Computed values

parallel bilayer of WSi2N4 in AbBcBbA AbBcBbA stacking, at -4% biaxial strain, sites lettered from the bottom, anions in capitals by HSE06-D3(BJ) on r²SCAN+rVV10 geometries (remark: not checked against measurements; sensitive to the layer spacing, which this method didn't relax) → energy relative to AbBcBbA BcCaCcB stacking 77.67 meV per unit cell
bilayer of MoSiGeN4 (N-Si-N-Mo-N-Ge-N from the bottom) on WSi2N4 with its upper layer shifted 5/6 of the cell's long diagonal from AbBcBbA AbBcBbA stacking, sites lettered from the bottom, anions in capitals, strained to a common lattice, AbBcBbA BcCaCcB is at 1/3 by r²SCAN+rVV10 (remark: not checked against measurements) → energy relative to AbBcBbA BcCaCcB stacking 40.19 meV per unit cell, interlayer spacing between the facing atomic planes 3.261 Å, electrostatic potential step (vacuum above minus below) -608.7 mV